First-principles data

Ni8As in I4/mmm | r2SCAN | worst-axis ρ0λ: 9.18 ×10⁻¹⁶ Ω m² | spin polarization P of the electric current: 10 %
Zn16MgLa2 in R3m | r2SCAN | worst-axis ρ0λ: 22.9 ×10⁻¹⁶ Ω m²
FeMnZrP2 in I-4m2 | r2SCAN | worst-axis ρ0λ: 15.5 ×10⁻¹⁶ Ω m²
BaCu2Zn2As3 in Cmcm | r2SCAN | worst-axis ρ0λ: 53.5 ×10⁻¹⁶ Ω m²
Ca3Ge2Si2 in Immm | r2SCAN | worst-axis ρ0λ: 26.6 ×10⁻¹⁶ Ω m²
Zr9O2N4 in P-3c1 | r2SCAN | worst-axis ρ0λ: 27.8 ×10⁻¹⁶ Ω m²
La5RhZn4 in P4/mmm | r2SCAN | worst-axis ρ0λ: 29.5 ×10⁻¹⁶ Ω m²
AuIr2Sc3 in P4/mmm | r2SCAN | worst-axis ρ0λ: 19.5 ×10⁻¹⁶ Ω m²
AuPd14Sc in P4/mmm | r2SCAN | worst-axis ρ0λ: 10.6 ×10⁻¹⁶ Ω m²
Y6P5F in C2/m | r2SCAN | worst-axis ρ0λ: 29.0 ×10⁻¹⁶ Ω m²
PdIr2Zr in P4/mmm | r2SCAN | worst-axis ρ0λ: 11.2 ×10⁻¹⁶ Ω m²
Sc6Ge2AsSe3 in C2/m | r2SCAN | worst-axis ρ0λ: 39.8 ×10⁻¹⁶ Ω m²
Co8MgSc3 in R3m | r2SCAN | worst-axis ρ0λ: 17.6 ×10⁻¹⁶ Ω m² | spin polarization P of the electric current: 51 %
Zr4BS3 in Cmmm | r2SCAN | worst-axis ρ0λ: 29.3 ×10⁻¹⁶ Ω m²
Zn2CoLa6 in P-62m | r2SCAN | worst-axis ρ0λ: 32.2 ×10⁻¹⁶ Ω m²
Zn5AgPd2Mg2 in P4/mbm | r2SCAN | worst-axis ρ0λ: 14.4 ×10⁻¹⁶ Ω m²